{"formula": "Ti₃C₂N", "sg": "No. 164", "case": "same cell size and shape as Zr₃C₂N", "xc": "MACE-MPA-0 (machine-learned potential)", "lowest ω_opt(Γ) (< 0 if imaginary) [cm^-1]": -166.8}
{"formula": "WRuAg₂", "sg": "No. 38", "xc": "GGA-PBEsol", "lowest ω_opt(Γ) (< 0 if imaginary) [cm^-1]": 60.66, "λep": 0.666, "conduction-electron mean free path at 300 K [nm]": 2.112}
{"formula": "CdGeBr6", "sg": "R-3", "case": "on the lattice of CdSiBr6", "xc": "GGA-PBEsol", "lowest ω_opt(Γ) (< 0 if imaginary) [cm^-1]": 43.72}
{"formula": "Rb2In2PbSn", "sg": "P4mm", "case": "+5.4% shear strain between [001] and [110]", "xc": "GGA-PBEsol", "lowest ω_opt(Γ) (< 0 if imaginary) [cm^-1]": 33.41}
{"formula": "Na₃ZnF₆", "sg": "No. 146", "xc": "HSE", "lowest ω_opt(Γ) (< 0 if imaginary) [cm^-1]": -279.8}
{"formula": "VNi₆Bi", "sg": "No. 123", "case": "biaxial ε∥ = -1%, (001) plane", "xc": "GGA-PBEsol", "lowest ω_opt(Γ) (< 0 if imaginary) [cm^-1]": 36.72}
{"formula": "SrCaO₂", "sg": "No. 123", "case": "P = 8 GPa", "xc": "rigid-ion Morse (force field)", "lowest ω_opt(Γ) (< 0 if imaginary) [cm^-1]": 120.7}
{"formula": "GePTe₃", "sg": "No. 148", "case": "biaxial ε∥ = -1.5%, (0001) plane", "xc": "PET-OMAD-S+D3(BJ) (machine-learned potential)", "lowest ω_opt(Γ) (< 0 if imaginary) [cm^-1]": 29.01}
{"formula": "PdAuPtSn2", "sg": "P3m1", "xc": "HSE", "lowest ω_opt(Γ) (< 0 if imaginary) [cm^-1]": 41.90}
{"formula": "Cu₃AlNi₂", "sg": "No. 156", "case": "same cell size and shape as Ru₃AlNi₂", "xc": "GGA-PBEsol", "lowest ω_opt(Γ) (< 0 if imaginary) [cm^-1]": 66.08}
{"formula": "h-boron nitride", "sg": "No. 194", "case": "[11̄00]–[0001] shear strain: +4.5%", "xc": "rVV10", "lowest ω_opt(Γ) (< 0 if imaginary) [cm^-1]": 44.62}
{"formula": "Ag₂Ga₂SeSTe₂", "sg": "No. 5", "xc": "r²SCAN", "lowest ω_opt(Γ) (< 0 if imaginary) [cm^-1]": 24.70}